Simulation summary

## InGaSb₂ (Cm), +2.4% (100) biaxial strain
DFT (PBEsol) results
energy relative to the unstrained cell: 10.40 meV/atom
mean in-plane stress, positive in tension: 2.187 GPa